At the HSE06 level, Cs2RuO2Cl4 (I4/mmm) shows an a-axis length of 7.458 Å, a length of lattice vector c of 9.944 Å, a D_calc of 3.246 g/cm^3, a mean NN distance of 2.439 Å and a shortest interatomic distance of 1.693 Å. According to r2SCAN, As on the Ge site (AsGe) (9-fold site) in LaNi₆Ge₄ (P6̄m2, #187) (1 out of 12) has an a-axis length of 6.787 Å, a length of lattice vector c of 3.858 Å, a mean distance between the dopant and its 9 nearest neighbours of 2.412 Å and a ΔV/V (per-atom volumes) of 0.058 %. At the r2SCAN level, N substituting for S (6-fold site) in Sr3MgY3S8 (R-3m) (1 in 16) shows an a-axis length of 7.906 Å, a length of lattice vector c of 20.28 Å, a mean distance between the dopant and its 6 nearest neighbours of 2.688 Å and a ΔV/V (per-atom volumes) of -2.003 %. At the r2SCAN level, Zr on the Ti site (Zr_Ti) in TiVFeCo (F4̄3m, #216) (1 out of 8) (remark: doubtful) shows an a-axis length of 5.900 Å, a mean distance between the dopant and its 8 nearest neighbours of 2.626 Å and a ΔV/V (per-atom volumes) of 1.678 %. At the r2SCAN+D3(BJ) level, Mo3S2Se4 (Cm) shows an a-axis length of 12.88 Å, a b-axis lattice constant of 3.260 Å, a length of lattice vector c of 9.873 Å, a D_calc of 6.304 g/cm^3, a mean NN distance of 2.456 Å and an interaxial angle β in the conventional cell of 122.0 degrees. At the r2SCAN level, Br on the S site (BrS) (5-fold site) in SrCuInS₃ (Cmcm, #63) (1 out of 18) shows an a-axis length of 3.919 Å, a b-axis lattice constant of 12.82 Å, a length of lattice vector c of 10.18 Å, an avg. dopant–NN distance of 3.027 Å and a ΔV/V (per-atom volumes) of 2.208 %. According to r2SCAN, P substituting for N (3-fold site) in Ca3TaNb3N8 (R-3m) (12.5% P) has an a-axis length of 6.403 Å, a length of lattice vector c of 17.33 Å, a mean distance between the dopant and its 3 nearest neighbours of 2.508 Å and a ΔV/V (per-atom volumes) of 6.848 %. According to r2SCAN, WTi₂VO₈ (Cmmm, #65) (remark: not the ground state) has an a-axis length of 6.523 Å, a b-axis lattice constant of 6.603 Å and a length of lattice vector c of 5.939 Å. According to r2SCAN, MgHg₂Zn₅S₈ (P3m1, #156) has an a-axis length of 3.910 Å and a length of lattice vector c of 25.90 Å. At the r2SCAN level, W substituting for Ti in Zr2TiC3 (I4/mmm) (1 in 5) shows an a-axis length of 3.258 Å, a length of lattice vector c of 13.73 Å, a mean distance between the dopant and its 6 nearest neighbours of 2.234 Å and a ΔV/V (per-atom volumes) of -0.368 %. According to r2SCAN, Al on the Ni site (AlNi) in Ba₃NiO₄ (R3̄c, #167) (1 out of 4) has an a-axis length of 7.847 Å, a length of lattice vector c of 16.62 Å, a mean distance between the dopant and its 3 nearest neighbours of 1.698 Å and a ΔV/V (per-atom volumes) of 0.198 %. At the r2SCAN level, Y₅PdCu₄ (P4/mmm, #123) shows an a-axis length of 3.487 Å and a length of lattice vector c of 17.18 Å. According to r2SCAN, Al₈P₇As (Amm2, #38) has an a-axis length of 3.893 Å, a b-axis lattice constant of 7.786 Å and a length of lattice vector c of 21.99 Å. According to PBEsol, Au3Ag2Sn2 (C2/m) has an a-axis length of 10.00 Å, a b-axis lattice constant of 4.165 Å and a length of lattice vector c of 6.554 Å. At the r2SCAN level, Sc on the Zn site (ScZn) in ZnO (1 out of 18) shows an a-axis length of 3.262 Å, a length of lattice vector c of 5.255 Å, a mean distance between the dopant and its 4 nearest neighbours of 2.000 Å and a ΔV/V (per-atom volumes) of 1.883 %. According to r2SCAN+D3(BJ), HfNbS₂Te₂ (P2/m, #10) has an a-axis length of 6.307 Å, a b-axis lattice constant of 3.585 Å, a length of lattice vector c of 6.556 Å, a D_calc of 6.651 g/cm^3, a mean NN distance of 2.606 Å and an interaxial angle β in the conventional cell of 95.85 degrees. At the r2SCAN level, PdSbF₆ (Fm3̄m, #225) shows an a-axis length of 8.441 Å. According to r2SCAN, Mn on the Mo site (MnMo) in TaMoSi (P6̄2m, #189) (1 out of 9) has an a-axis length of 6.867 Å, a length of lattice vector c of 3.310 Å, a mean distance between the dopant and its 4 nearest neighbours of 2.434 Å and a ΔV/V (per-atom volumes) of -1.304 %. At the HSE06 level, BeZnTe₂ (I4̄2d, #122) shows an a-axis length of 5.905 Å, a length of lattice vector c of 11.67 Å, a D_calc of 5.380 g/cm^3, a mean NN distance of 2.501 Å and a shortest interatomic distance of 2.451 Å. At the r2SCAN level, Sn on the In site (SnIn) (site 3 of 5) in In₅Ga₂P₇ (P1, #1) (1 out of 10) shows an a-axis length of 4.095 Å, a b-axis lattice constant of 7.075 Å, a length of lattice vector c of 12.34 Å, a mean distance between the dopant and its 4 nearest neighbours of 2.575 Å and a ΔV/V (per-atom volumes) of 1.128 %. According to r2SCAN, Cu on the Zn site (CuZn) (site 3 of 3) in Zn₅S₂Se₃ (Cm, #8) (1 out of 15) has an a-axis length of 6.783 Å, a b-axis lattice constant of 19.61 Å, a length of lattice vector c of 3.907 Å, a mean distance between the dopant and its 4 nearest neighbours of 2.368 Å and a ΔV/V (per-atom volumes) of -0.765 %. According to r2SCAN, Ta on the Mg site (TaMg) in chalcopyrite MgGeP₂ (x_Ta = 10%) has an a-axis length of 5.732 Å, a length of lattice vector c of 10.75 Å, a mean distance between the dopant and its 4 nearest neighbours of 2.414 Å and a ΔV/V (per-atom volumes) of 0.067 %. According to r2SCAN, Ba₃AlN₃ (P6₃/m, #176) has an a-axis length of 8.159 Å, a length of lattice vector c of 5.632 Å, a D_calc of 4.920 g/cm^3, a mean NN distance of 2.198 Å and a shortest interatomic distance of 1.842 Å. According to r2SCAN, Sn on the Si site (SnSi) (site 5 of 8) in GeSi₄C₂ (Cm, #8) (1 out of 24) has an a-axis length of 5.864 Å, a b-axis lattice constant of 3.386 Å, a length of lattice vector c of 20.62 Å, a mean distance between the dopant and its 4 nearest neighbours of 2.452 Å and a ΔV/V (per-atom volumes) of 1.287 %. At the r2SCAN level, Li on the Au site (LiAu) in Sr₂Pt₃AuSi₄ (P4̄m2, #115) (1 out of 4) shows an a-axis length of 4.341 Å, a length of lattice vector c of 9.892 Å, a mean distance between the dopant and its 4 nearest neighbours of 2.585 Å and a ΔV/V (per-atom volumes) of -0.160 %. According to r2SCAN, Li on the Ca site (LiCa) (6-fold site) in Ca₅Ir₃O₁₂ (P6̄2m, #189) (1 out of 10) has an a-axis length of 9.353 Å, a length of lattice vector c of 3.185 Å, a mean distance between the dopant and its 6 nearest neighbours of 2.412 Å and a ΔV/V (per-atom volumes) of -0.689 %. According to r2SCAN, Sn on the As site (SnAs) in Th3P4-type Pa₃As₄ (1 out of 16) has an a-axis length of 8.600 Å, a mean distance between the dopant and its 9 nearest neighbours of 3.115 Å and a ΔV/V (per-atom volumes) of 1.317 %. At the r2SCAN level, vanadium on the Ti site in Ag₂CuTiS₄ (I4̄2m, #121) (1 out of 4) shows an a-axis length of 5.422 Å, a length of lattice vector c of 11.43 Å, a mean distance between the dopant and its 4 nearest neighbours of 2.180 Å and a ΔV/V (per-atom volumes) of -0.721 %. At the PBEsol level, titanite-type CaGe₂O₅ (C2/c, #15) shows an a-axis length of 6.559 Å, a b-axis lattice constant of 8.797 Å and a length of lattice vector c of 6.895 Å. According to HSE06, Cd on the Li site (CdLi) in cation-ordered rock-salt Li₃NbO₄ (1 out of 12) has an a-axis length of 8.525 Å, a mean distance between the dopant and its 6 nearest neighbours of 2.259 Å and a ΔV/V (per-atom volumes) of 4.931 %. According to PBEsol, rhombohedral perovskite KNbO₃ has an a-axis length of 5.658 Å and a length of lattice vector c of 6.949 Å. According to r2SCAN, an atomically thin sheet of WTe₂ has an a-axis length of 3.561 Å and a distance between the outermost atomic planes of 3.586 Å.